Simulation summary

- Sc4N2Te3 [Pnma]: r²SCAN electrons per atom (filled shells, Te 5p) 4.8, band centre from the valence band top (filled shells, Te 5p) -2.22 eV
- YCo₃Ga₂ [No. 191]: r²SCAN electrons per atom (filled shells, Ga 4p) 2.5, band centre from the Fermi level (filled shells, Ga 4p) -3.62 eV